First-principles data

crystal  symmetry  theory  remark  energy of mixing from Ti2PSe2 and Zr2PSe2 in the R-3m structure [meV/atom]
ZrTi3P2Se4  Pm, monoclinic  DFT-LDA  doubtful: it includes the strain energy of another functional's geometry  17.59
ZrTiPSe2  P2/m, monoclinic  HSE12s  doubtful: it includes the strain energy of another functional's geometry  32.17